DFT results

[HSE06 on r2SCAN geometries] amorphous oxide of Ga and Zn in the atomic ratio 5:1, H atom (neighbours Ga at 1.59 Å (which has 3 O), Ga at 1.74 Å (4 O); nearest O at 2.32 and 2.47 Å) at an O vacancy with two H 2.7 and 4.2 Å away (charge +2; as one H on metal and a hydroxyl; the missing O was bonded to 3 Ga; the metals nearest to the vacant site are Ga at 2.0 Å, Ga at 2.1 Å, Ga at 2.4 Å, Ga at 2.8 Å and Ga at 3.4 Å) (remark: such values missed their lab check, which had only other elements; a learned potential made the glass): NQCC C_Q for ²H = 0.108 MHz, quadrupole asymmetry parameter η = 0.18
[r2SCAN] MgZnO2 (Pmc2_1), Pt_Zn, alloy with ordered site occupancies (remark: the spin is unsure): local magnetic moment on the Pt atom in charge state +1, within its PAW sphere = 0.55 μB, local magnetic moment on the Pt atom in charge state 0, within its PAW sphere = 1.21 μB, local magnetic moment on the Pt atom in charge state -1, within its PAW sphere = 0.61 μB
[r2SCAN] tungsten silicide (WSi2) (I4/mmm), sulfur trapped by the silicon vacancy (remark: not checked against measurements): log10 of the vacancy concentration per host atom required to trap 50% of the S at 100 °C = -95.4, log10 of the vacancy concentration per host atom required to trap 50% of the S at 400 °C = -53.0, log10 of the vacancy concentration per host atom required to trap 50% of the S at 800 °C = -33.4
[ωB97M-V/C-PCM//B3LYP-D4] Si–O bond cleavage in Si(OSiH3)2(OH)-OH (a cluster model of SiO2) by H2PO4⁻ in aqueous solution, associative attack at 1 molar etchant, with 3 more water molecules included explicitly (remark: this method missed its lab check): product-complex free energy at 25 °C, referenced to the free reactants = 5.0 kJ/mol
[r2SCAN+rVV10] amorphous Y2O3, one He atom, at one cell's lowest site, centred 2.43 Å from the nearest atom of the undisturbed glass, closest contact He to Y 2.46 Å, at rest (remark: a learned potential made the glass): highest harmonic eigenfrequency of the guest with the glass immobilised = 360 cm^-1, ω_harm of the guest (2nd highest mode, fixed host) = 230 cm^-1, harmonic wavenumber ν̃ of the 3rd highest guest mode in a rigid glass matrix = 200 cm^-1
[HSE06] O vacancy plus H close to the interface between amorphous Al2O3 and β-phase Ga2O3(-201), depth 6.0 Å in β-Ga2O3 (from interface 1) (remark: one site in one model; the passivant doesn't stay bonded at the defect; its depth differs with its charge; not checked against measurements): binding energy (positive if bound) relative to interstitial H 4.3 Å into the β-Ga2O3 (Fermi level at the VBM of β-Ga2O3) = -0.39 eV, binding energy (positive if bound) relative to interstitial H 4.3 Å into the β-Ga2O3 (Fermi level at mid-gap of β-Ga2O3) = -0.39 eV
[optB88-vdW//rev-vdW-DF2] the reaction Al(CH3CH(CH2)CH3)3* → Al(CH3CH(CH2)CH3)2* + CH3CH(CH2)CH3* on Al-terminated RuAl(100) precovered with 6.2 CO per nm², 1.61 nm² cell (remark: the same calculation in rev-vdW-DF2 missed its lab check on clean surfaces' barriers; the layer rearranges into a higher form than its reference, and a lower one may exist; an adsorbed state may be short-lived; the barrier may be far too high, as the path may not begin at the reactant's lowest pose; only an estimate, as no saddle converged): reaction barrier measured from the adsorbed reactant = 1.32 eV
[HSE06] sinoite (disilicon dinitride oxide), Co_Si, charge -1, spin 2, about C1 symmetry, nucleus: Co with 1 O at 1.79 Å and 3 N at 1.88 Å, part of the defect and with the most spin: spin-up minus spin-down electron count in the atom's Voronoi cell = 3.077 electrons, s-projected spin magnetization within the atom's PAW sphere = 0.001 electrons, site-projected net spin of p character (PAW sphere) = 0.092 electrons, d-projected spin magnetization within the atom's PAW sphere = 2.937 electrons
[r2SCAN] iridium (Ir) (Fm-3m), (111) cleavage with Fe replacing Ir atoms at the fracture plane, Fe coverage 3.91 atoms nm⁻² or 1 per 4 primitive 1×1 cells, no net cell charge, cleavage through a 2.22 Å interlayer gap: max. atomic magnetic moment (rigid opening displacement δ = 0.25 Å) = 3.43 μB, max. atomic magnetic moment (rigid opening displacement δ = 0.45 Å) = 3.45 μB, max. atomic magnetic moment (rigid opening displacement δ = 0.65 Å) = 3.46 μB, max. atomic magnetic moment (rigid opening displacement δ = 0.9 Å) = 3.45 μB, max. atomic magnetic moment (rigid opening displacement δ = 1.4 Å) = 3.42 μB, max. atomic magnetic moment (rigid opening displacement δ = 2.2 Å) = 3.39 μB
[r2SCAN with HSE06 band edges] MgZn3Se4 (P-43m), Si on Se's site, an ordered alloy: ZPL energy for hole capture by the -1 charge state = 1.35 eV, Franck–Condon relaxation energy on hole trapping by the -1 charge state = 0.37 eV, mean phonon energy ħω for hole capture at q = -1 = 25 meV, lower-bound estimate of the Huang–Rhys parameter S for hole trapping in charge state -1 = 14.6, classical activation barrier to radiationless hole capture at a centre of charge -1 = 0.67 eV, emission FWHM at 300 K for hole capture in charge state -1 = 0.34 eV
[r2SCAN+rVV10//rev-vdW-DF2] Si3H8* + Br* ⟶ SiH3SiH2SiH2* + HBr* over the Si-terminated tetragonal-phase MoSi2(112) slab precovered with 6.5 Br atoms per nm², supercell area of 1.24 nm² (remark: the same calculation in rev-vdW-DF2 missed its lab check on clean surfaces' barriers; the surface itself rearranges; the layer has a lower arrangement that the search missed; the barrier may be too high, as the path starts above the reactants' lowest state; the layer rearranges into a higher form than its reference, and a lower one may exist): reaction barrier referenced to the separately adsorbed reactants = 2.32 eV
[RPBE on rescaled r2SCAN geometries] Rh (Fm-3m), cleavage through a sheet of Sn on Rh sites in the (111) plane, 4.0 Sn per nm² or 1 per 4 primitive cells of the plane, neutral cell, cut between atomic planes 2.19 Å apart (remark: the same calculation in r2SCAN missed its lab check): relaxed ΔW_sep per Sn atom (bulk-to-surface E_seg, negative if embrittling) = -1.12 eV, relaxed (W_sep − W_sep,pure)/W_sep,pure = -19.2 %
[PBEsol on HSE06 geometries] all-amorphous ZrO2-on-SiO2 stack, O vacancy (charge 0; 3.1 Å into the amorphous SiO2 from the interface; nearest its centre are Si at 1.4 Å, Si at 1.4 Å and O at 2.2 Å) in a stack (remark: atoms' shifts narrowly missed their lab check; one small model of the interface): defect-induced O 1s BE shift without final-state effects (one atom 3.6 Å from the defect center, lower signed value of the 2 site types there) = -0.02 eV, defect-induced initial-state O 1s binding-energy shift for one atom 3.6 Å from the defect center (higher-valued of 2 site types at that distance) = 0.06 eV, initial-state Si 2p BE with the defect minus that without it, for one atom 3.6 Å from the defect center = -0.04 eV, initial-state O 1s BE with the defect minus that without it, for one atom 3.7 Å from the defect center = -0.01 eV
[r2SCAN on HSE06 geometries] hafnium zirconate (HfZrO4) (Pc), nearest-neighbor Sc_Hf–H_i pair, polar orthorhombic phase, Hf and Zr in alternate (001) planes, charge -1, spin 1/2, about C1 symmetry, nucleus: Zr with 7 O at 2.05 to 2.25 Å, 3.54 Å from the atom with the most spin (remark: hardly checked against measurements for such a metal; this charge is never the stable one; the orbital term is left out, and may be large; the isotropic part lacks core polarization; in a test radical the isotropic part was over 25% off the all-electron value): axial hyperfine parameter b of ⁹¹Zr (defined by A∥ = a + 2b) = 0.97 MHz
[r2SCAN] platinum dialuminide (PtAl2) (Fm-3m), CaF2-type, (100) biaxial tension, equal in-plane strains, zero out-of-plane normal stress: biaxial elastic modulus M at small strain = 162 GPa
[RPBE] near-interface In dangling bond back-bonded to two As and two O atoms at Al2O3 on In-terminated InAs(001), 1.0 Å into the InAs from interface 1, the upper cation-terminated (001) face of InAs against Al2O3, total charge 0, reaction: In• + NH3 → In-NH2 + H (remark: one path at one site in one model; an end point may not be fully relaxed; may include a change elsewhere in the stack; the released atom ends up bonded, not free; not checked against measurements): ETS − EFS = 0.83 eV
[DD-PBE0 on HSE06 geometries] 4H-carborundum, vanadium substitutional on Si complexed with H at an interstitial site, 4H polytype, charge 0, spin 1, on the quasi-cubic site of Si, about Cs symmetry, nucleus: Si with 4 C at 1.84 to 1.90 Å, 3.15 Å from the atom with the most spin, mean of 2 alike (remark: the isotropic part lacks core polarization): ²⁹Si Fermi contact term = -7.23 MHz, anisotropic HF interaction constant b for ²⁹Si (defined by A∥ = a + 2b) = -0.57 MHz
[r2SCAN ΔSCF on r2SCAN+rVV10 geometries] pristine (0001) facet of β-phase Si3N4, surface Si atom (bonded to 3 N, and to N of the adsorbate; 0.2 Å below the adsorbate-free surface's top heavy atom; one of 3 alike) beside intact adsorbed Zr(NMe2)4, surface concentration Γ = 0.67 nm⁻² (remark: its lab check passed, but had no case like this; the surface is metastable, as it has a lower form; partly dissociated, with a bond stretched by over 18%): Si 2p3/2 core-level binding energy (CLBE, from the surface's pre-adsorption vacuum level, aligned to one measured peak) = 107.06 eV, Si 2p3/2 core-level shift with respect to the substrate line = 0.25 eV, Si 2p3/2 initial-state shift vs. the substrate line = 0.31 eV, final-state contribution to the Si 2p3/2 core-level shift relative to the substrate peak = -0.06 eV
[r2SCAN with semicore states] amorphous oxide of In and Ga in the atomic ratio 1:1, In atom (bonded to 6 O at 2.11 to 2.44 Å), quenched sample no. 7, free of defects (remark: such values missed their lab check, which had only other elements; a learned potential made the glass): ¹¹⁵In nuclear quadrupole coupling constant (C_Q) = 231 MHz
[r2SCAN ΔSCF on r2SCAN+rVV10 geometries] Co(0001) (clean surface), surface Co atom (bonded to 9 Co, and to O of the adsorbate; 0.3 Å above the adsorbate-free surface's top heavy atom) beside intact adsorbed N2O, surface concentration Γ = 1.19 nm⁻² (remark: its calibration, in a metal, may not carry over; at best metastable, as a reacted form is lower; about the mean of a spin-split line): Co 2p3/2 binding energy (referenced to the Fermi level, calibrated to one measured line) = 778.45 eV
[r2SCAN with HSE06 band edges] GaAl3P4 (P-43m), In on Al's site, an ordered alloy, in the growth that favours it most, with chemical potentials relative to the elements of -0.76 eV for In and -1.49 eV for Al (remark: not checked against measurements): formation energy at the VBM for charge state 0 = 0.14 eV, defect formation energy at mid-gap = 0.14 eV
[PBEsol ΔSCF on r2SCAN geometries] β-gallia (C2/m), nearest-neighbor Ca_Ga–Cl_O pair, charge 0, on the Ga site with 6 O at 1.94 to 2.07 Å and the O site with 3 Ga at 1.84 to 1.94 Å, atom: Ca with 5 O at 2.12 to 2.30 Å and 1 Cl at 2.55 Å, part of the defect (remark: such values missed their lab check, which had only other elements): Ca 2p binding energy minus that of calcium substituting for gallium in charge state -1 = 0.53 eV
[r2SCAN+rVV10] an NbOI2-type monolayer of NbOI2, at +2% strain along the halogen-bridged axis with the other axis held, in a form with the cell's two metals shifted opposite ways, on the polar form's lattice (remark: not checked against measurements): E − E_polar = 3.22 meV per 8-atom cell
[r2SCAN ΔSCF] aluminium nitride (AlN), nearest-neighbor Y_Al–H_i pair, charge +1, atom: Y with 5 N at 2.15 to 2.88 Å, part of the defect (remark: such values missed their lab check, which had only other elements): Y 3d binding energy minus that of yttrium substituting for aluminum in charge state 0 = 1.10 eV, initial-state contribution to the Y 3d core-level shift relative to substitutional Y on the Al site in charge state 0 = 1.09 eV, final-state component of the Y 3d CLS (vs. Y_Al with q = 0) = 0.01 eV
[LAK on r2SCAN geometries] amorphous In-Zn oxide (In:Zn = 1:1), O atom (bonded to 3 In and 1 Zn at 1.95 to 2.22 Å), defect-free, quenched sample 7 (remark: such values missed their lab check; a learned potential made the glass): ¹⁷O C_Q = 2.82 MHz
[RPBE on rescaled r2SCAN geometries] ruthenium metal (Ru) (P6_3/mmc), interstitial-substitutional N-S pair (S on the Ru site), 96-site supercell, pair distance 3.66 Å, no shared host neighbors, N coordinated to 6 Ru (remark: not checked against measurements; the interaction reaches far, so further shells and periodic images may matter): binding energy (positive for attraction) = 0.265 eV
[PBEsol on HSE06 geometries] alpha-aluminium oxide (R-3c), nearest-neighbor Ca_Al–Ge_Al pair, charge -1, spin 1/2, about C3 symmetry, nucleus: Al with 6 O at 1.82 to 1.99 Å, 2.83 Å from the atom with the most spin, mean of 3 alike (remark: this charge is never the stable one; the isotropic part lacks core polarization): ²⁷Al isotropic hyperfine coupling constant = -3.32 MHz, ²⁷Al dipolar hyperfine coupling b (A∥ = a_iso + 2b) = 0.44 MHz
[PBEsol] tetragonal (P42/nmc) HfO2 co-doped with 12.5 at.% Y and 6.25 at.% Mo (cation basis), stress-free, Hf26Y4Mo2O64 SQS supercell, one configuration (remark: not checked against measurements; the tetragonal cell is distorted, and is tetragonal only on average): shortest lattice parameter of the pseudocubic cell = 5.079 Å, bpc (apc ≤ bpc ≤ cpc) = 5.104 Å, long-axis lattice parameter of the pseudocubic cell = 5.183 Å
[HSE06] interstitial oxygen near the interface between amorphous La2O3 and the underlying amorphous SiO2, site 2.7 Å deep on the a-La2O3 side of interface 1, coordination 2 La + 1 O for q = 0, 3 La + 1 Si for q = -2 (remark: one site in one model; includes a wider rearrangement of the stack; the defect moves or rebonds away from this site; not converged with the cell's size; this method missed its lab check): effective U for charge state -1 = -0.72 eV
[DD-PBE0 on HSE06 geometries] BN (F-43m), Co on B's site, charge -1, spin 3/2, about Td symmetry, nucleus: Co with 4 N at 1.82 Å, part of the defect and with the most spin: spin-up minus spin-down electron count in the atom's Voronoi cell = 2.392 electrons
[B3LYP-D4/C-PCM] the second intermediate in the aqueous cleavage of the Si-N bond of Si(CH3)(NH2)2-NHSiH3 (a cluster model of SiCN) by H2F3⁻, 3 further explicit waters, etchant at 1 mol/L, associative path; at this point: adduct: r(Si–N_leaving) = 1.737 Å, silicon–fluorine distance in the new bond = 1.731 Å, angle θ between the newly formed bond and the bond to the leaving group (LG) = 90 °
[RPBE//rev-vdW-DF2] CO adsorbed on Mo(110) with an Cl precoverage of 8.9 nm⁻², supercell area of 1.12 nm² (remark: the same calculation in rev-vdW-DF2 missed its lab check on clean surfaces): energy of adsorption (negative = exothermic) = -0.22 eV, ΔE_ads relative to the clean surface (positive = weaker adsorption) = 1.23 eV